DFT (PBEsol) predicts that LaCuPb (P63mc, No. 186) has a formation energy of -0.44 eV per atom.